DFT results

At the HSE06 level, orthorhombic NiWSi(001) [Pnma, orthorhombic] (d_slab = 13.9 Å) shows a density of electronic states g(E) within roughly 0.2 eV on either side of the Fermi level of 0.395 states/eV per atom. According to HSE06, monoclinic GaTi3C(110) [C2/m, monoclinic] (d_slab = 11.8 Å) has a density of electronic states g(E) within roughly 0.2 eV on either side of the Fermi level of 0.446 states/eV per atom.